Calculated properties

crystal	symmetry	method	remark	effective mass of electrons [m_e]
Zn<sub>2</sub>CrAl<sub>3</sub>O<sub>8</sub>	#166	revTPSS	doubtful	1.05